{"compound": "MnNi3S4", "space_group": "P-43m, no. 215", "method": "r2SCAN meta-GGA", "lattice constant a [Å]": 5.106, "mass per unit volume [g/cm3]": 4.482, "mean nearest-neighbour (NN) spacing [Å]": 2.158}
{"compound": "Sr2VPtO6", "space_group": "Fm-3m, no. 225", "method": "EV93", "remark": "doubtful", "near-Fermi-level density of states (DOS, window half-width ≈ 0.2 eV) [states/eV per atom]": 0.492}
{"compound": "Co4Ni5Pt", "space_group": "Amm2, no. 38", "system": "+5.4% shear strain between [100] and [001]", "method": "PBEsol+DMFT", "calculated band gap [eV]": 0.00}
{"compound": "Nb6GaSn", "space_group": "Pm-3, no. 200", "method": "PET-MAD-S 1.6 (machine-learned potential)", "average volume per atom [Å^3/atom]": 18.0}
{"compound": "Ta2W5", "space_group": "C2/m, no. 12", "system": "+3% biaxial strain in the (001) plane", "method": "CHGNet 0.3.0 (machine-learned potential)", "strain energy per atom [meV/atom]": 15.60, "mean in-plane normal stress in the tension-positive convention [GPa]": 5.102}
{"compound": "ZrCoSi", "space_group": "Pnma, no. 62", "system": "-1.2% biaxial strain in the (010) plane", "method": "r2SCAN meta-GGA", "near-Fermi-level density of states (DOS, window half-width ≈ 0.4 eV) [states/eV per atom]": 0.659, "strain energy per atom [meV/atom]": 4.322, "mean in-plane normal stress in the tension-positive convention [GPa]": -4.012}
{"compound": "ZrPtSe3Te", "space_group": "Cm", "system": "at 1.5 GPa", "method": "rev-vdW-DF2", "average volume per atom [Å^3/atom]": 24.0}
{"compound": "Cr4Fe2AlGa", "space_group": "Pmmn", "system": "-3% biaxial strain in the (010) plane, other dimensions held", "method": "PET-OMAD-S (machine-learned potential)", "strain energy per atom [meV/atom]": 37.34, "mean in-plane normal stress in the tension-positive convention [GPa]": -19.19}